Calculated properties

## Ge(100)-(2×1), with one OH and one H on each dimer, and every OH on the same side of the row, reaction O-H* + Hf(NEtMe)4 → O-Hf(NEtMe)3* + HNEtMe (first ligand exchange), 1.28 nm² cell
RPBE//r²SCAN+rVV10 results
remark: not checked against measurements; crowded by its periodic images
adsorption energy before reaction (negative if bound): 0.76 eV

## biaxially strained (−1.5%) clean Si(001)-(2×1), reaction Si2H6(g) → Si2H5* + H* (dissociative adsorption) at the two atoms of one dimer (bare Si and bare Si), slab model with a 2.29 nm² lateral cell
rev-vdW-DF2//r²SCAN+rVV10 results
remark: not checked against measurements
adsorption energy before reaction (negative if bound): -0.60 eV
reaction energy (from the separated reactants to the product): -2.28 eV